[DFT-PBEsol] PrSeCl (P4/nmm): magnetic moment per atom = 0.7 μB per atom
[M08-SO] C3H9ClSi (P21/m), +5.4% [001]/[010] shear strain: calculated VBM–CBM gap = 9.1 eV